Computed values

Task: estimate the r²SCAN on r²SCAN+rVV10 geometries result for a surface Ru atom (bonded to 6 Al and 4 Ru, and to S of the adsorbate; 0.1 Å above the adsorbate-free surface's top heavy atom) beside reacted MeSH (split into CH3S (on Ru) and H (on Ru)) on bare RuAl(110) (coverage 1.00 per nm²) (remark: other products may be lower).
Answer: Bader charge of Ru (ground state) -1.48 e and Bader charge of Ru (with the core hole, counting its charge) -1.38 e

Task: estimate the r²SCAN on r²SCAN+rVV10 geometries result for a surface Ru atom (bonded to H and 9 Ru, and to C and Si of the adsorbate; 0.1 Å above the adsorbate-free surface's top heavy atom; one of 2 alike) beside reacted SiHMe3 (split into C3H9Si (on Ru) and H (on Ru)) on Ru(0001) (clean surface) (surface coverage 0.99 nm⁻²) (remark: other products may be lower).
Answer: Bader charge of Ru (ground state) 0.02 e and Bader charge of Ru (with the core hole, counting its charge) -0.25 e

Task: estimate the DFT (r2SCAN) result for Ru interstitial in a-Ga2O3 (q = +3, average of the lowest-energy sites of the cells) (remark: a learned potential made the glass).
Answer: Bader charge of Ru 1.50 e and net spin moment 1 μB

Q: What does DFT (r2SCAN) give for Ru diffusing interstitially in zirconium nitride (Fm-3m)?
A: The Bader charge of Ru (at the transition state) is -0.41 e, the magnetic moment of Ru (at the transition state) is 0.0 μB, the relaxation volume (at the transition state) is 24.3 Å³, the shortest Ru-N distance (at the transition state) is 1.99 Å and the shortest Ru-Zr distance (at the transition state) is 2.14 Å.

Q: What does DFT (r2SCAN) give for Ru diffusion via vacancies in titanium diboride (P6/mmm) (Ti-site substitutional–vacancy pair, vacancy also on the Ti site)?
A: The Bader charge of Ru (in the lowest state) is 0.31 e, the magnetic moment of Ru (in the lowest state) is 0.0 μB, the relaxation volume (in the lowest state) is -2.8 Å³, the shortest Ru-B distance (in the lowest state) is 2.35 Å and the shortest Ru-Ti distance (in the lowest state) is 3.01 Å.

Q: What does r²SCAN+rVV10 give for a single Ru adatom on suspended graphene containing a H-passivated divacancy, one H on each of its 4 edge atoms (relaxed adsorption geometry)?
A: The Bader charge of Ru is 0.40 e, the Hirshfeld moment of Ru is 0.00 μB, the net spin moment is 0 μB and the shortest Ru-C distance is 2.06 Å.

Task: estimate the DFT (r2SCAN) result for Ru interstitial in a-TiO2 (total charge 0, sample mean over the set of cells) (remark: a learned potential made the glass).
Answer: Bader charge of Ru (at the start of migration) 0.66 e, net spin moment (at the start of migration) 0 μB, distance from Ru to its nearest atom (at the start of migration) 1.99 Å and strain energy of the glass (at the start of migration) 1.29 eV

Task: estimate the r²SCAN on r²SCAN+rVV10 geometries result for a Ru atom (bonded to 7 C, and to 3 Mo of the surface) of intact adsorbed (benzene)(1,3-cyclohexadiene)ruthenium on Mo(110) (clean surface) (surface coverage 0.89 nm⁻²) (remark: partly dissociated, with a bond stretched by over 18%).
Answer: Bader charge of Ru (ground state) 0.29 e, Bader charge of Ru (with the core hole, counting its charge) -0.01 e and adsorbate's gain of Bader electrons with the core hole (which overstates the charge transfer) 0.94